Simulation summary

## Hf3ZrO8 (Cm)
r2SCAN results
enthalpy of formation: -3.78 eV atom⁻¹

## InGaSe3 (P6_3/mmc)
MACE-MPA-0 (machine-learned potential) results
enthalpy of formation: -0.41 eV atom⁻¹

## FePt3B4 (Pmm2)
PBEsol results
enthalpy of formation: -0.04 eV atom⁻¹

## C2H9N4Se4P (Cc)
mBEEF results
remark: doubtful: it includes the strain energy of another functional's geometry
enthalpy of formation: -0.14 eV atom⁻¹